{"compound": "Hf3ZnAl2", "space_group": "P4/mmm", "method": "r²SCAN", "density of states within about 0.2 eV of the Fermi energy [states/eV per atom]": 0.754, "intraband plasma frequency ω_p (isotropic average) [eV]": 4.866, "in-plane Drude plasma frequency [eV]": 5.357, "intraband plasma energy for polarisation parallel to the c axis [eV]": 3.692, "directionally averaged resistivity–mean free path product [10⁻¹⁶ Ω m²]": 10.07, "resistivity–mean free path product in the basal plane [10⁻¹⁶ Ω m²]": 8.361}